crystal & symmetry & functional & net spin moment [μB per atom] \\
\hline
Lu2TlC & P63/mmc & r2SCAN meta-GGA & 0.00 \\
TlW2SbO8 & P-1 & r2SCAN meta-GGA & 0.00 \\
lanthanum tungsten oxide La2W3O12 & Pbcn & r2SCAN0 & 0.00 \\
Ge7Se8 & Amm2 & r2SCAN+rVV10 & 0.00 \\